Calculated properties

According to DFT-r2SCAN, Ba2 Mg1 Se4 Sr1 [P2/m, #10] has an electron band mass of 0.44 m0.
At the LMBJ level, K1 Nb2 O6 Rb1 [Amm2, #38] (1/1 superlattice) shows an electron band mass of 0.74 m0.
At the DFT-PBEsol level, Cs1 P1 Zn1 [P6_3/mmc, #194] shows an electron band mass of 0.32 m0.
According to DFT-r2SCAN, In2 O6 Sb1 Sc1 [R3, #146] (1/1 superlattice) has an electron band mass of 2.67 m0.
At the DFT-r2SCAN level, Ba1 O4 Sr1 [P-1, #2] (2/2 superlattice) shows an electron band mass of 0.92 m0.
According to DFT-r2SCAN, Cd1 N3 Ta1 Zn1 [Cm, #8] (1/1 superlattice) has an electron band mass of 0.59 m0.
At the MS-B86bl level, LiNbO3-type ZnSnO3 [R3c] shows an electron band mass of 0.20 m0.
At the mBJ level, CdZnS2 [R3m] shows an electron band mass of 0.26 m0.
According to DFT-r2SCAN, 3C-carborundum has an electron band mass of 0.29 m0. When it is measured, the electron mass is 0.31 m_e (zincblende).
According to DFT-r2SCAN, Ba1 Ca1 Se1 Te1 [P2_1/m, #11] (remark: doubtful) has an electron band mass of 0.40 m0.
According to PBEsol+D3, Hg1 Mg1 S2 [I-42d, #122] has an electron band mass of 0.17 m0.
According to DFT (LDA), Br6 Rb2 Zr1 [Fm-3m, #225] (remark: doubtful) has an electron band mass of 0.90 m0.
At the LMBJ level, H6 Mg1 Sr2 [P-3m1, #164] shows an electron band mass of 0.50 m0.
At the DFT-PBEsol level, Ba1 Cs1 Sb1 [P6_3/mmc, #194] shows an electron band mass of 0.24 m0.
According to DFT-PBEsol, Ag1 Au1 C4 Rb2 [P-4m2, #115] (2/2 superlattice) has an electron band mass of 0.35 m0.
At the SOGGA level, Na2SrSe2 [P-3m1] shows an electron band mass of 0.21 m0.
At the DFT-HSE06 level, As2 C1 K2 [C2/m, #12] (remark: doubtful) shows an electron band mass of 1.10 m0.
At the WC level, Sc2SeSF2 [P4mm] (1 + 1 superlattice) shows an electron band mass of 0.47 m0.
According to r²SCAN+D3(BJ), Au1 C4 Cu1 Rb2 [P4/mmm, #123] (1/1 superlattice) has an electron band mass of 0.44 m0.
At the r²SCAN+SOC level, Ir2 S1 Se1 Sn2 [P-1, #2] (4/4 superlattice) shows an electron band mass of 1.67 m0.
At the WC level, Li1 Na1 O6 Ta2 [R3, #146] (2/2 superlattice) shows an electron band mass of 0.75 m0.
According to vdW-DF2, Mg3 Se4 Zn1 [P-43m, #215] has an electron band mass of 0.16 m0.
At the DFT-PBEsol level, fergusonite LuNbO4 [C2/c] (remark: doubtful) shows an electron band mass of 1.52 m0.
According to DFT-PBEsol, Ba2 K1 P2 Rb1 [P-4m2, #115] (1/1 superlattice) has an electron band mass of 0.25 m0.